Task: estimate the HSE06 hybrid DFT result for defect complex V_O + 2 H near the heterointerface of an amorphous SiO₂ film on amorphous InGaZnO₄ (depth in a-InGaZnO₄ = 2.2 Å, relative to interface 1) (remark: one site in one model; shallow levels aren't counted; the passivant doesn't stay bonded at the defect; includes a wider rearrangement of the stack).
Answer: equilibrium charge state over the entire bandgap of amorphous InGaZnO₄ 4 e

Task: estimate the r2SCAN meta-GGA result for an O vacancy with Mg in place of Hf beside it near the interface of amorphous HfO2 on amorphous InGaZnO4 (depth in a-HfO₂ = 0.0 Å, relative to interface 1) (remark: one site in one model; shallow levels aren't counted; includes a wider rearrangement of the stack).
Answer: equilibrium charge state over the entire bandgap of amorphous InGaZnO₄ 0.00 e

Q: What does HSE06 hybrid DFT give for oxygen-vacancy–chlorine complex near the interface of an amorphous Al₂O₃ film on amorphous InGaZnO₄ (depth in a-InGaZnO₄ = 0.2 Å, relative to interface 1) (remark: one site in one model; shallow levels aren't counted)?
A: The equilibrium charge state over the entire bandgap of amorphous InGaZnO₄ is 1 e.